Formula	System	Theory	Remark	Result
CHCHO* → HCO* + CH* on Ir(100)	-	harmonic transition-state theory on r²SCAN+rVV10//rev-vdW-DF2	the same calculation in rev-vdW-DF2 missed its lab check on barriers	log10(k$_{1}$/s⁻¹), forward step, T = 200 °C 1.9; log10(k$_{1}$/s⁻¹), forward step, T = 300 °C 3.9; log10(k$_{1}$/s⁻¹), forward step, T = 400 °C 5.3; log10 of the reverse rate coefficient in s⁻¹ per surface site at 300 °C, for unit coverages of the reacting species -2.7
reaction Ru(EtCp)2* → Ru(cyclo[C(CH2CH3)CCHCHCH])(EtCp)* + H* on Ru(10-15) precovered with 5.9 CO per nm²	A = 1.69 nm²	harmonic transition-state theory on r²SCAN+rVV10//rev-vdW-DF2	the same calculation in rev-vdW-DF2 missed its lab check on clean surfaces' barriers; an adsorbate's ring lies on the surface, and has nearly left its metal; the barrier may be too low, as DFT didn't follow the whole path; may be too fast, as any rise to the separated fragments isn't counted	log10(k$_{1}$/s⁻¹), forward step, T = 200 °C 11.6; log10(k$_{1}$/s⁻¹), forward step, T = 300 °C 11.9; log10(k$_{1}$/s⁻¹), forward step, T = 400 °C 12.0